DFT results

compound	symmetry	case	theory	result
Sn2TeSe6	C2/m	Te vacancy, in the growth that favours it most	r2SCAN+rVV10 with HSE06 band edges	formation energy ΔEf with the Fermi level at the center of the bandgap 1.44 eV
tetragonal Cu2AlBSe4	#82	(102)-oriented surface, Se-terminated, with Cu2AlBSe2 beneath, from the bulk band edges	hybrid DFT (HSE06)	ionization energy 5.90 eV
trigonal Nb2CTeSe	#156	-	r2SCAN+rVV10	E_exfol 28.2 meV Å⁻²; E_exfol/atom 55 meV atom⁻¹; monolayer density of states at the Fermi level 0.18 per eV per atom; valence–conduction band overlap in the monolayer 0.26 eV; vacuum level difference between the two sides of the monolayer 0.92 eV
monoclinic Ta2NiSe7	#12	neutral Ta monovacancy (V_{Ta}), Wyckoff 4i, x = 0.27, y = 0, z = 0.91, tantalum-rich growth	r2SCAN+rVV10	ΔEf without atomic relaxation 5.35 eV; ΔM_tot 0.0 μ_B
alpha-V3S	-	neutral vanadium monovacancy (v_{V}), 8f site at (0.36, 0, 0), V-rich conditions	DFT (r2SCAN)	formation enthalpy 1.33 eV
cuprostibite (Cu2Sb)	-	(101)-oriented surface, Sb-terminated, with Cu beneath	DFT (r2SCAN)	surface energy σ 0.95 J/m²
tetragonal YCu4Al8	#139	(100)-oriented surface, Al-terminated, with Al and 4 Cu beneath and, on the other side, YAl4-terminated, with Al beneath	DFT (r2SCAN)	average surface energy 1.09 J/m²; mean direction-averaged surface stress (tensile positive) 2.4 N/m
monoclinic ICl3	#14	Cl monovacancy (V_{Cl}), crystallographic site 4e, x/a = 0.29, y/b = 0.08, z/c = 0.32	r2SCAN+rVV10 with HSE06 band edges	number of unpaired electrons in the +1 charge state 0.00; number of unpaired electrons in the 0 charge state 1; number of unpaired electrons in the -1 charge state 0.00
cubic ZrCu4Ag	#216	(111)-oriented surface, Ag-terminated, with Cu beneath	DFT (r2SCAN)	work function 4.63 eV
monoclinic Li3SbO4	#13	Cl atom occupying an O lattice site (Cl_{O}), Wyckoff position 4g (0.26, 0.14, 0.02)	hybrid DFT (HSE06)	(+1/-1) defect level above the top of the valence band 4.26 eV; (+1/-1) defect level below the bottom of the conduction band 0.89 eV
orthorhombic Y3Ir	#62	(100)-oriented surface, terminated by 2 Y, with Ir beneath	DFT (r2SCAN)	work function 2.78 eV
monoclinic ZnGeN2	#14	(100)-oriented surface, Zn-terminated, with N beneath	DFT (r2SCAN)	vertical relaxation of surface zinc (negative towards the centre of the slab) -0.31 angstrom